Simulation summary

monoclinic C4H2O4 (P2_1/m) / r²SCAN+rVV10 / electron effective mass for density of states calculations 2.8 mₑ / conduction band effective density of states Nc at 300 K 1.2e+20 cm⁻³ / E_CB2 − E_CB1 0.00 eV / hole effective mass 1.3 mₑ / density of states effective mass of holes 2.5 mₑ / valence-band effective DOS at 300 K 9.9e+19 cm⁻³
FrBiCl14 (P1) / r²SCAN+rVV10 / ⟨V_Bader⟩(Fr) 42.5 Å^3 / ⟨V_Bader⟩(Bi) 22.2 Å^3 / ⟨V_Bader⟩(Cl) 29.6 Å^3